| crystal | space group | system | theory | remark | result | experiment |
|---|---|---|---|---|---|---|
| WC-type molybdenum mononitride | P-6m2 | - | optB88-vdW | doubtful: it includes the strain energy of another functional's geometry | enthalpy of formation -0.70 eV per atom | MoN (phase not stated): formation enthalpy -70 kJ/mol |
| CaSnHf2O6 | P4/mmm | - | PBEsol | - | density 7.494 g/cm3; mean nearest-neighbor separation 2.199 Å; cell parameter a 4.076 Å; unit-cell edge length c 8.161 Å; average nearest-neighbor distance at the 12-coordinate Ca site 2.848 Å | - |
| NbSiGeC | R3m | - | WC | - | mean atomic volume 16.8 Å³ per atom | - |
| Mn2AsPS6 | - | two-dimensional structure | r2SCAN+rVV10 | - | largest single-site spin moment (m_max) 2.103 μ_B | - |